Calculated properties

Q: What does HSE06 give for a vacancy–H defect pair (V_Ga–H_i) in β-Ga2O3 [C2/m] (charge -1, spin 1/2, on the Ga site with 4 O at a mean 1.84 Å, about Cs symmetry, nucleus: H with 1 O at 0.97 Å, part of the defect, 6.45 Å from the atom with the most spin)?
A: The eigenvalue of A(¹H) closest to zero is -0.20 MHz, the median-magnitude eigenvalue of A(¹H) is -0.43 MHz and the ¹H principal hyperfine coupling constant (largest in magnitude) is 0.65 MHz.

Task: estimate the HSE06 result for a H–H defect pair (H_i–H_i) in monoclinic HfO2 [P2_1/c] (charge +1, spin 1/2, about C1 symmetry, nucleus: H with 1 O at 0.98 Å and 1 Hf at 2.37 Å, part of the defect, 2.37 Å from the atom with the most spin) (remark: this charge is never the stable one).
Answer: eigenvalue of A(¹H) closest to zero 4.32 MHz, median-magnitude eigenvalue of A(¹H) 5.38 MHz and ¹H principal hyperfine coupling constant (largest in magnitude) 11.1 MHz

Q: What does HSE06 give for a H–O defect pair (H_i–O_i) in low quartz (SiO2) (charge 0, spin 1/2, about C1 symmetry, nucleus: H with 1 O at 0.98 Å, part of the defect, 0.98 Å from the atom with the most spin)?
A: The eigenvalue of A(¹H) closest to zero is 20.6 MHz, the median-magnitude eigenvalue of A(¹H) is -67.6 MHz and the ¹H principal hyperfine coupling constant (largest in magnitude) is -105 MHz.